Simulation summary

crystal; space group; case; method; remark; result
wurtzite AlN; P6₃mc; Be–Ge defect pair (Be_Al–Ge_Al), charge -1, spin 1/2, about Cs symmetry, nucleus: Al with 4 N at 1.89 to 1.90 Å, 5.19 Å from the atom with the most spin, mean of 2 alike; hybrid DFT (HSE06); this charge is never the stable one; "quadrupole coupling eQVzz/h of ²⁷Al 1.91 MHz; field-gradient asymmetry η 0.50; net spin on the atom (in its Voronoi cell) 0.005 electrons; net s spin on the atom (in its PAW sphere) 0.002 electrons; net p spin on the atom (in its PAW sphere) 0.001 electrons"
4H-SiC; -; substitutional Al impurity at the C site (Al_C), h configuration on the C sublattice, M(q = 0) = 1 μ_B, M(q = -1) = 0 μ_B, with the q = -1 state metastable; DD-r²SCAN; the same atoms are lower as another defect; "mass-weighted displacement ΔQ between the charge states (0/-1) 0.79 amu^½ Å; largest displacement of an atom between the charge states (0/-1) 0.07 Å"